Calculated properties

Calculations on NbTaB$_4$ (space group No. 47) with DFT-PBEsol yield a ΔE relative to the P6/mmm configuration of -0.259 meV atom⁻¹.